DFT results

Ti2W3C5 (space group Amm2) was studied in GGA-PBEsol (remark: doubtful), where its EPC constant λ equals 1.197 and its electronic mean free path at T = 300 K equals 1.227 nm.

Within r²SCAN, CaZnGa2 (space group Cmcm) is found to have an EPC constant λ of 0.522 and an electronic mean free path at T = 300 K of 6.680 nm.